Simulation summary

| crystal | space group | case | method | remark | result |
|---|---|---|---|---|---|
| LiTa3O8 | C2/c | O-site vacancy, 8f (0.15, 0.05, 0.06) | HSE06 | further charges may be stable | (+2/+1) thermodynamic transition level above the valence band edge 3.96 eV; (+2/+1) thermodynamic transition level below the conduction band edge 0.98 eV; (+1/0) thermodynamic transition level above the valence band edge 4.00 eV; (+1/0) thermodynamic transition level below the conduction band edge 0.94 eV |
| (100)-oriented W3P surface | I-42m | W-terminated, with P, 2 W and 2 W beneath | r2SCAN | - | vertical relaxation of surface tungsten (negative towards the centre of the slab) -0.28 Å |
| polar orthorhombic HfO2 | - | Cu_i migration, q = +1 | HSE06 | this method missed its lab check | barrier height for migration in the [0 0 1] direction 1.16 eV |
| (010)-oriented PtP2O7 surface | P21/c | terminated by half a layer of Pt, with O beneath, from the bulk band edges | r2SCAN | - | ionisation energy 7.99 eV |
| BeSiAsP | I212121 | Cr-on-Be substitution | r2SCAN with HSE06 band edges | - | ZPL of the conduction-band-to-defect transition (initial charge state +1) 0.77 eV; lattice reorganization energy λ (e⁻ capture, initial q = +1) 0.10 eV; mean phonon energy of the q → q − 1 electron-capture transition with q = +1 41 meV; Huang–Rhys factor S (lower bound, electron capture, q = +1) 2.5; classical energy barrier to non-radiative electron capture by the defect in charge state +1 1.08 eV; luminescence band maximum for radiative capture of an electron by the defect with charge +1 0.66 eV |
| In2TeSe2 | I41md | N on Se's site | r2SCAN+rVV10 with HSE06 band edges | - | luminescence band width at room temperature for capture of an electron by the defect with charge 0 0.42 eV |
| β-La2WO6 | P212121 | H at an interstitial site | DD-RSH-CAM | further charges may be stable | (+1/-1) thermodynamic transition level above the valence band edge 4.39 eV; (+1/-1) thermodynamic transition level below the conduction band edge 1.40 eV |
| Sr2NbN3 | C2/c | La-on-Sr substitution, Wyckoff site 8f, x = 0.23, y = 0.12, z = 0.42, optimal growth conditions for forming this defect | r2SCAN with HSE06 band edges | - | formation energy ΔE_f with the Fermi level at the center of the bandgap -0.73 eV |
| (001)-oriented UFe2Si2 surface | I4/mmm | terminated by half a layer of U, with Si beneath | r2SCAN | - | vertical relaxation of surface uranium (negative towards the centre of the slab) -0.62 Å |
| (111)-oriented ThTe surface | Pm-3m | Th-terminated, with Te beneath and, on the other side, Te-terminated, with Th beneath | r2SCAN+rVV10 | - | mean surface excess energy per unit area 1.27 J/m²; tensile surface stress averaged over both faces and all in-plane directions 1.7 N/m |
| LuBiO4 | C2/c | neutral O vacancy, site 8f at 0.18 0.28 0.67, O-rich | r2SCAN | - | defect formation energy 1.00 eV |
| (001)-oriented PbS3 surface | P21/m | Pb-terminated, with S beneath, from the bulk band edges | HSE06 | - | ionisation energy 4.51 eV |